Calculated properties

r²SCANh run on fluorite-type SrCl₂ (Fm3̄m) (remark: of the electrons alone, at long wavelengths) finished: refraction index = 1.64, birefringence = 0.000; vs measured: refractive index = 1.65 (at 589 nm)
revPBE run on BaMgF₄ (Cmc2₁) (remark: of the electrons alone, at long wavelengths) finished: refraction index = 1.49, birefringence = 0.0367; vs measured: refractive index = 1.439 (at 1060 nm, least principal value)
B3LYP run on GdFeO₃ (Pnma) (remark: of the electrons alone, at long wavelengths) finished: refraction index = 2.33, birefringence = 0.0487
B3LYP run on sillenite-type Bi₁₂GeO₂₀ (remark: of the electrons alone, at long wavelengths) finished: refraction index = 2.26, birefringence = 0.000; vs measured: refractive index = 2.54 (single crystal, at 660 nm)
DFT (LDA) run on α-BiB₃O₆ (C2) (remark: of the electrons alone, at long wavelengths) finished: refraction index = 1.93, birefringence = 0.185; vs measured: refractive index = 1.8111 (at 589 nm, middle principal value)
DFT-r2SCAN run on NaCl-type SrSe (remark: of the electrons alone, at long wavelengths) finished: refraction index = 2.16, birefringence = 0.000; vs measured: refractive index = 2.252 (at 540 nm)
B3LYP run on SrGeO3 (Pm-3m) (remark: of the electrons alone, at long wavelengths) finished: refraction index = 2.04, birefringence = 0.000
DFT-PBEsol run on 1T-ZrS₂ (remark: of the electrons alone, at long wavelengths) finished: refraction index = 3.15, birefringence = 1.03; vs measured: refractive index = 1.74 (along c)